We ran r²SCAN on hexagonal barium strontium gallium silicide BaSrGa2Si2 (space group No. 194) and found that its shear modulus is 44.9 GPa, its modulus of elasticity is 106 GPa, its negative ratio of transverse to axial strain is 0.19, its density ρ is 4.61 g/cm^3, its K is 55.0 GPa and its universal anisotropy index (5G_V/G_R + K_V/K_R − 6) is 0.15. When rhombohedral sodium scandium molybdenum oxide Na9ScMo6O24 (space group No. 148) is calculated with r²SCAN, the effective mass of conduction electrons within the a–b plane is 19 m0 and the electron effective mass along [001] is 34 m0.